{"compound": "NbReS4", "system": "sheet", "method": "r2SCAN+SOC", "ionization potential (IP) [eV]": 5.9}
{"compound": "cubic BaTiO3", "space_group": "Pm-3m", "system": "+3.6% shear strain between [001] and [110]", "method": "GGA-PBEsol", "calculated min. direct gap [eV]": 1.704, "experiment": "unstrained BaTiO3 (Pm-3m): band gap = 3.41 eV (thermal gap from high-temperature equilibrium conductivity (above 600 C), conductivity minimum vs PO2)"}
{"compound": "NaCu7O4", "space_group": "C2/m", "method": "PBE+D3(BJ)", "remark": "doubtful: it includes the strain energy of another functional's geometry", "formation energy per atom [eV/atom]": -0.5}
{"compound": "W2CGe", "space_group": "R-3m", "method": "r²SCAN", "average DOS within approximately ±0.2 eV of the Fermi level [states/eV per atom]": 0.543, "average band velocity magnitude at E_F [10⁵ m/s]": 4.632}
{"compound": "GeCO4", "space_group": "P4/nbm", "method": "SevenNet-l3i5 (machine-learned potential)", "average volume per atom [A^3/atom]": 8}
{"compound": "TaWCo6", "space_group": "P-6m2", "system": "-0.75% biaxial strain in the (11-20) plane", "method": "EAM (force field)", "average volume per atom [A^3/atom]": 12}
{"compound": "Pb3Ti3WO12", "space_group": "R3", "method": "GGA-PBEsol", "average electron effective mass [m0]": 3.40}
{"compound": "ordered Ga0.75Al0.25N", "space_group": "Pm", "system": "+1.5% shear strain between [010] and [001]", "method": "GGA-PBEsol", "hole conductivity effective mass (directional harmonic mean) [m0]": 0.584, "strain energy E_s [meV per atom]": 0.872, "shearing stress (τ) [GPa]": 1.673}
{"compound": "YSc2N3", "space_group": "P-3m1", "method": "r²SCAN", "average volume per atom [A^3/atom]": 13}
{"compound": "Ga6SbBi5", "space_group": "Cm", "system": "-1.5% uniaxial strain along [010]", "method": "GGA-PBEsol", "average volume per atom [A^3/atom]": 31}
{"compound": "As2OTe2", "space_group": "P4/nmm", "system": "at 6 GPa", "method": "PBE+D3(BJ)", "average volume per atom [A^3/atom]": 20}
{"compound": "SmLa3Ni4Si4", "space_group": "P4mm", "method": "GGA-PBE", "formation energy per atom [eV/atom]": -0.7}
{"compound": "Pb2HfZrO6", "space_group": "P4/mmm", "system": "at 16 GPa", "method": "MACE-MPA-0 (machine-learned potential)", "remark": "without LO-TO splitting", "top zone-centre optical mode [1/cm]": 847}
{"compound": "GeSe", "system": "sheet", "method": "HSE06", "calculated min. direct gap [eV]": 1.265}
{"compound": "Fe2SnSi", "space_group": "P-6m2", "method": "GGA-PBE", "net spin moment [Bohr magnetons per atom]": 0.6}
{"compound": "hexagonal GaN", "system": "+3.6% biaxial strain in the (0001) plane", "method": "GGA-PBE", "ε_⊥ (normal to the (0001) plane) [%]": -1.548}